Simulation summary

1. HfWTe8 (P422): GGA-PBE enthalpy of formation -0.2 eV/atom
2. RuCuAl2 (P4/mmm), Ga_Al defect, substituted fraction x = 1/16: r2SCAN meta-GGA (remark: doubtful: it includes the strain energy of another functional's geometry) substitutional energy 0.7 eV
3. Sr2ScTaO6 (P4/mmm): GGA-PBE computed Eg 1.5 eV
4. NbSe2, As substituting for Se in a sheet, 3.12% As: GGA-PBEsol (remark: doubtful: the cells may differ in a second way, such as a distortion that only some of them made, so their differences needn't come from the stated change) height difference Δz between the highest and lowest atoms 3.423 angstrom, average bond length at the dopant site (3 nearest neighbors) 2.563 angstrom, relative change in area per atom -0.256 %